Simulation summary

| crystal | space group | system | theory | result |
|---|---|---|---|---|
| Ti2Ta2Ru3Cu | R3m | (11-20) surface, 10.9 Å film | DFT-r2SCAN | work function 4.5 eV |
| CuCo₂As₂O₈ | P1̄, triclinic | - | r2SCAN+rVV10 | largest spin moment on one atom 2.633 μB |
| CuGa₅Te₈ | C2, monoclinic | - | DFT-r2SCAN | calculated widest gap near the Fermi level 0.381 eV; calculated gap between filled and empty levels 0.381 eV |
| Ag3PTe4 | Pmn21 | (100) surface, 13.0 Å film | DFT-HSE06 | calculated band gap 1.3 eV |
| V4NiGa | Cmmm | - | HISS | density of states within about 0.2 eV of the Fermi level 0.501 states/eV per atom |
| Nb₂AlMo | Fm3̄m, cubic | - | DFT-PBEsol | density of states within about 0.4 eV of the Fermi level 0.883 states/eV per atom |
| PuTe | Fm-3m | (110) surface, 10.9 Å film | PBEsol+SOC | surface energy 0.9 J/m² |
| CsAlSe₂(001) surface | C2/c, monoclinic | 11.1-Å-thick slab | DFT-PBEsol | surface energy 0.5 J/m² |
| NiB | I41/amd | (110) surface, 5.2 Å film | DFT-r2SCAN | work function 5.4 eV |
| TiNbSb | I4mm, tetragonal | - | DFT-r2SCAN | formation energy -0.4 eV per atom |
| Y8P4Se3 | C2/m | neutral P vacancy (site 3 of 3), 30-atom cell, from the pure elements | DFT-r2SCAN | formation energy 4.1 eV |
| YScCu | P4/nmm, tetragonal | neutral Cu on the Sc site, 24-site supercell | BLYP | density of states within about 0.4 eV of the Fermi level 1.131 states/eV per atom |
| V₄AlC₂P | P6̄m2, hexagonal | - | DFT-PBEsol | formation energy -0.7 eV per atom |
| Ni₄S(001) surface | P4̄2₁c, tetragonal | 7.5-Å-thick slab | DFT-r2SCAN | mean distance to the nearest neighbour 2.149 Å; distance between the film's outermost nuclei 6.256 Å; shortest distance between two atoms 2.115 Å |
| K2Pd3Te4 | Fmmm | (001) surface, 13.5 Å film | optB88-vdW | surface energy 0.2 J/m² |
| MgZnVO₄ | Imma, orthorhombic | - | MACE-MPA-0 (machine-learned potential) | bulk modulus 155 GPa |